DFT results

amorphous Al2O3 with 7.2 OH per nm², reaction Hf(OtBu)4 → Hf(OtBu)3* + OtBu* (Hf(OtBu)4 = tetrakis(tert-butoxo)hafnium), 2.22 nm² cell by r2SCAN+rVV10 (remark: this method missed its lab check on barriers; one patch of a glass that a learned potential made; the saddle may be that of another motion; the slab has a lower form) -> E_TS − E(separated reactants) -1.37 eV
(101) face of α-cristobalite (SiO2) bearing 4.9 single silanol groups per square nanometer, reaction O-H* + Ru(EtCp)2 → O-Ru(EtCp)* + EtCpH (Ru(EtCp)2 = bis(ethylcyclopentadienyl)ruthenium) at a full inhibitor layer of (dimethylamino)trimethylsilane (bound by SiMe3(NMe2) + H* → SiC3H9* + C2H7N; 2.5 per nm²), less one molecule per cell,, A = 1.63 nm² per cell by r2SCAN+rVV10 (remark: not checked against measurements; from a constrained structure, not a true saddle) -> E_TS − E(separated reactants) 1.58 eV, activation barrier relative to the adsorbed state 2.43 eV
bare W(110), reaction Mo(NtBu)2(NMe2)2 → Mo(NtBu)2(NMe2)* + NMe2* (Mo(NtBu)2(NMe2)2 = bis(tert-butylimido)bis(dimethylamido)molybdenum) at a full inhibitor layer of butanal (bound by butanal → C4H7O* + ½ H2; 4.0 per nm²), 1.48 nm² cell by r2SCAN+rVV10 (remark: not checked against measurements; a structure isn't fully relaxed; from a constrained structure, not a true saddle; the inhibitors move aside, over an unknown barrier) -> E_TS − E(separated reactants) 3.96 eV, activation barrier relative to the adsorbed state 4.69 eV, shift of the transition-state energy by the inhibitor, inhibited less uninhibited surface, each at its best site 9.40 eV
amorphous Si3N4 with 4.3 NH2 and 4.3 NH per 100 Å² of surface, reaction [C5H7O2]* + RuO4 → [C5H7O2]O2RuO2* at a full inhibitor layer of acetylacetone (enol) (bound by Hacac + NH2* → C5H7O2* + NH3; 3.4 per nm²), A = 1.16 nm² per cell by r2SCAN+rVV10 (remark: not checked against measurements; its edge-sharing tetrahedra may be unusually reactive; one patch of a glass that a learned potential made; the slab has a lower form) -> E_TS − E(separated reactants) -0.31 eV, activation barrier relative to the adsorbed state 0.18 eV, final-state energy with products adsorbed, relative to reactants at infinite separation -1.84 eV
amorphous HfO2 with 6.7 OH/nm², reaction [C2F3O2]* + HfCp(NMe2)3 → NMe2* + [C2F3O2]Hf(C5H5)(NMe2)2* (HfCp(NMe2)3 = (cyclopentadienyl)tris(dimethylamido)hafnium) at a full inhibitor layer of CF3COOH (bound by CF3COOH + OH* → C2O2F3* + H2O; 4.2 per nm²), A = 1.19 nm² per cell by optB88-vdW//r2SCAN+rVV10 (remark: not checked against measurements; an unconfirmed saddle; one patch of a glass that a learned potential made) -> E_TS − E(separated reactants) 0.30 eV, activation barrier relative to the adsorbed state 1.30 eV
TiN(100) (clean surface), reaction Ru(tmm)(CO)3 → Ru(tmm)(CO)2* + CO* (Ru(tmm)(CO)3 = tricarbonyl(trimethylenemethane)ruthenium) at a full inhibitor layer of benzotriazole (bound by benzotriazole → C6H4N3* + ½ H2; 5.0 per nm²), A = 1.78 nm² per cell by r2SCAN+rVV10 (remark: not checked against measurements; a surface atom is drawn up, over an unknown barrier; from a constrained structure, not a true saddle; its electronic state is in doubt) -> E_TS − E(separated reactants) 5.61 eV, activation barrier relative to the adsorbed state 6.01 eV, shift of the transition-state energy by the inhibitor, inhibited less uninhibited surface, each at its best site 6.38 eV
bare (0001) face of ruthenium, reaction HfCl4 → HfCl3* + Cl* at a full inhibitor layer of trimethoxy(propyl)silane (bound by Si(nPr)(OMe)3 → SiC6H15O3* + ½ H2; 1.9 per nm²), A = 1.57 nm² per cell by optB88-vdW//r2SCAN+rVV10 (remark: not checked against measurements; from a constrained structure, not a true saddle; the inhibitors move aside, over an unknown barrier; the top may be a constrained point on the way into the layer) -> E_TS − E(separated reactants) -0.10 eV, shift of the transition-state energy by the inhibitor, inhibited less uninhibited surface, each at its best site 2.15 eV